According to PET-OMat-S+D3(BJ) (machine-learned potential), Ag3Cs3P2 (R-3m) has a polycrystalline shear modulus in the Voigt-Reuss-Hill approximation of 5.54 GPa, an aggregate Young's modulus Y (VRH) of 15.22 GPa, a C11 of 29.48 GPa, a C12 of 8.79 GPa, a C13 of 18.19 GPa and a C33 of 43.39 GPa.

According to MACE-MPA-0 (machine-learned potential), InPd3 (P63/mmc) has a polycrystalline shear modulus in the Voigt-Reuss-Hill approximation of 43.88 GPa, an aggregate Young's modulus Y (VRH) of 118.4 GPa, a C11 of 190.3 GPa, a C12 of 106.4 GPa, a C13 of 90.41 GPa and a C33 of 223.3 GPa.

According to SevenNet-l3i5+D3(BJ) (machine-learned potential), Al2S2Te (C2/m) has a polycrystalline shear modulus in the Voigt-Reuss-Hill approximation of 16.58 GPa, an aggregate Young's modulus Y (VRH) of 42.02 GPa, a frequency of the highest optical mode at Γ in the computed cell of 456.1 cm⁻¹ and a Poisson's ratio (Voigt–Reuss–Hill average) of 0.267.

According to PET-OMat-S (machine-learned potential), ordered BaMg0.25Cd0.75 (Im-3m) has a polycrystalline shear modulus in the Voigt-Reuss-Hill approximation of 12.15 GPa, an aggregate Young's modulus Y (VRH) of 29.68 GPa, a frequency of the highest optical mode at Γ in the computed cell of 143.4 cm⁻¹, a formation energy referenced to the Pmma phases of BaMg and BaCd of 4.753 meV/atom, a Poisson's ratio (Voigt–Reuss–Hill average) of 0.221 and an isotropic aggregate VP of 2.666 km/s.

At the r2SCAN level, FrS2Y (R-3m) shows a polycrystalline shear modulus in the Voigt-Reuss-Hill approximation of 27.11 GPa, an aggregate Young's modulus Y (VRH) of 67.67 GPa, a C11 of 84.17 GPa, a C12 of 23.71 GPa, a C13 of 24.01 GPa and a C33 of 91.36 GPa.

At the PET-MAD-S 1.6 (machine-learned potential) level, HfInNTi (P-3m1) shows a polycrystalline shear modulus in the Voigt-Reuss-Hill approximation of 86.83 GPa, an aggregate Young's modulus Y (VRH) of 211.4 GPa, a C11 of 248.4 GPa, a C12 of 65.02 GPa, a C13 of 68.71 GPa and a C33 of 220.6 GPa.

According to Stillinger-Weber (force field), Cd6HgSe2Te8Zn3 (Pm) has a polycrystalline shear modulus in the Voigt-Reuss-Hill approximation of 21.23 GPa, an aggregate Young's modulus Y (VRH) of 55.53 GPa, a frequency of the highest optical mode at Γ in the computed cell of 267.0 cm⁻¹, a formation energy referenced to the R3m phases of Cd3Hg2SeTe4 and Cd3Zn2SeTe4 of 0.647 meV/atom, a Poisson's ratio (Voigt–Reuss–Hill average) of 0.308 and an isotropic aggregate VP of 3.555 km/s.

At the SevenNet-l3i5 (machine-learned potential) level, AlAs3Ga2In3Sb3 (P31m) shows a polycrystalline shear modulus in the Voigt-Reuss-Hill approximation of 19.65 GPa, an aggregate Young's modulus Y (VRH) of 51.44 GPa, a frequency of the highest optical mode at Γ in the computed cell of 309.0 cm⁻¹, a formation energy referenced to the P3m1 phases of InGaAsSb and InAlAsSb of -0.254 meV/atom, a Poisson's ratio (Voigt–Reuss–Hill average) of 0.309 and an empirically estimated Vickers hardness of 2.967 GPa.